Calculated properties

We ran MACE-MPA-0 (machine-learned potential) on Ba2VNbO6 (P4/mmm) and found that its volume is 14.0 Å³ per atom. When rhombohedral SnPb (R-3m) is calculated with PET-OMat-S (machine-learned potential), the volume is 30.1 Å³ per atom. When rhombohedral Sn2Ag3Li3 (R3m) (+1% [1-100] uniaxial strain) is calculated with GGA-PBE, the volume is 18.2 Å³ per atom. When PbZrN2 (P3m1) (at 4.5 GPa) is calculated with r2SCAN+rVV10, the volume is 18.2 Å³ per atom.